{"compound": "CrMoC", "space_group": "P3m1", "method": "GGA-PBE", "computed band gap [eV]": 0.00}